First-principles data

rev-vdW-DF2 gives the elementary step AlCl2(ads) + CuI(ads) → AlCl2I(ads) + Cu(ads) on θ-CuAl2(101) (Al/Cu termination) (remark: the saddle is only one stage's, and another may be higher; DFT didn't follow the whole path) a stretched Cu-I bond length in the TS geometry (bond breaking) of 3.74 Å, a r(Al···I) of the newly forming bond in the transition structure of 2.59 Å, a ν‡ (magnitude of the imaginary frequency, fixed slab) of 13 cm^-1, a q_Bader(ads) at the TS of -1.24 e and a ZPE correction to the forward barrier of 0.00 eV.